The reaction O-H* + MoO2Cl2 → O-MoOCl2(OH)* on Si0.5Ge0.5(100) with Si-OH and Ge-H on every dimer, zigzagging between the two sides of the row (1.22 nm² supercell, gas pressure 10 Pa) was studied in transition-state theory on r2SCAN+rVV10 (remark: this method missed its lab check on sticking probabilities; a lower, reacted state exists; one random arrangement of the alloy; the product can fall back, so it assumes a further step that takes 1 s; with estimated vibrations), where its log₁₀ of the net reaction rate per surface site (s⁻¹) at 150 °C, side reactions ignored equals -2.2, its log₁₀ of the net reaction rate per surface site (s⁻¹) at 250 °C, side reactions ignored equals -4.4, its log₁₀ of the net reaction rate per surface site (s⁻¹) at 350 °C, side reactions ignored equals -6.0 and its log₁₀ of the net reaction rate per surface site (s⁻¹) at 450 °C, side reactions ignored equals -7.1.